Computed values

Crystal; Space group; System; Functional; Remark; E_vac − E_CBM [eV]; experiment
Tl2O; -; N_O in a sheet, N doping level: 6.25%; r²SCAN; -; 4.07; -
trigonal CaCd2P2; #164; (11-20) facet, d_slab = 4.3 Å; PBEsol; -; 3.55; -
Na4OBr2; I4/mmm; (001) surface, 21.8 Å film; HSE06@PBE; doubtful: the cell may not be fully relaxed; 1.65; -
InGa5Te6; Cm; sheet, 1 layer; r²SCAN+D3(BJ); -; 3.48; -
BiSbSeTe2; -; neutral V_Te (next to 3 Sb) in a sheet, calculated in a cell of 35 atoms; HSE06; doubtful; 4.18; -
BaHgO2; R-3m; (11-20) surface, 6.3 Å film; PBE; -; 1.94; -
ZnSnTe3; R3m; (11-20) surface, 8.4 Å film; PBEsol; -; 4.53; -
monoclinic AlCl3; #12; two-dimensional (2D) nanosheet, 1L; PBE+D3(BJ); -; 2.38; -
wurtzite GaP; -; (11-20) facet, d_slab = 7.7 Å; PW91; -; 3.87; GaP (cubic, F-43m): electron affinity 4 eV
monoclinic HfSn2Se6; #12; two-dimensional (2D) nanosheet, 1L; LDA; -; 5.86; -
monoclinic ordered GaSe0.75S0.25; #8; two-dimensional (2D) nanosheet, 1L; LDA; doubtful; 3.96; -
rhombohedral SnBiSbTe4; #160; two-dimensional (2D) nanosheet, 1L; LDA; -; 4.54; -
Al2PAs; R3m; (11-20) surface, 4.0 Å film; HSE03; -; 3.57; -
rock-salt PbSe; -; (001) facet, d_slab = 18.5 Å; PBEsol; -; 3.79; PbSe (Fm-3m): electron affinity 4.2 eV
orthorhombic InOBr; #59; two-dimensional (2D) nanosheet, 1L; PBE+D3(BJ); -; 4.76; -
orthorhombic Mg2ZnO3; #71; (001) facet, d_slab = 9.0 Å; PBEsol; -; 3.02; -
ordered In0.75Ga0.25S; -; two-dimensional (2D) nanosheet; LDA; doubtful; 4.77; -
trigonal ordered Mg0.5Zn0.5S0.5Se0.5; #156; (11-20) facet, d_slab = 10.0 Å; r²SCAN; -; 3.20; -
α-LiGaO2; R-3m; (11-20) surface, 8.7 Å film; PBEsol; -; 3.35; -
rhombohedral HfSiC2; #160; (11-20) facet, d_slab = 5.0 Å; PBE; -; 3.62; -
monoclinic BaSeO3; #11; (010) facet, d_slab = 8.5 Å; PBE; -; 2.39; -
BN; -; two-dimensional (2D) nanosheet; LDA; -; 1.48; -
Sb2Se3; -; I_Se (site 1 of 3) in a sheet, I doping level: 8.33%; HSE06; doubtful; 4.02; -
tetragonal Li2CaGeO4; #121; (100) facet, d_slab = 7.7 Å; PBE; -; 3.56; -
InGaAl2Sb4; Cm; (010) surface, 4.4 Å film; r²SCAN; -; 3.71; -
rhombohedral ordered Ga0.5In0.5As0.5Sb0.5; #160; (11-20) facet, d_slab = 8.8 Å; PBE; -; 4.01; -
rutile GeO2; -; (001) facet, d_slab = 7.2 Å; HSE06@PBE; -; 6.01; -
rutile TiO2; #136; (001) facet, d_slab = 4.4 Å; HSE06; -; 3.33; TiO2 (rutile, P42/mnm): electron affinity 4 eV (single crystal, derived from Au barrier height, assuming effective mass 9 m0, Au Schottky barrier)
GaAl4P5; Imm2; (100) surface, 7.8 Å film; r²SCAN+rVV10; -; 4.23; -
Sn2S3Se; -; Zr substituting for Sn (next to 5 S and 1 Se) in a sheet, 1 in 12; r²SCAN; -; 5.46; -
ordered Sb2Se1.5S1.5; -; two-dimensional (2D) nanosheet; r²SCAN; doubtful; 4.68; -
monoclinic ordered Sn0.5Ge0.5Bi2Te4; #12; two-dimensional (2D) nanosheet, 1L; rev-vdW-DF2; -; 4.46; -